DFT results

Compound  Space group  Case  Functional  Remark  Result
Cs35Au36  P-6m2  (11-20) surface  r²SCAN  -  specific surface energy 0.24 J/m^2
NaInGe  P4/nmm  -  the relaxation of a second structure type (r2SCAN)  -  DFT energy gap shift ΔEg on adopting the C1_b (half-Heusler) structure 0.00 eV; volume difference of the half-Heusler phase relative to the original structure -4.7 %
CoV3W2Te12  P3m1  -  r²SCAN  the magnetic order is undecided  net spin moment 0.18 μB per atom
Mo3Mn2Ru4Zn2Al  I4/mmm  -  r²SCAN  -  average volume per atom 14.0 Å^3/atom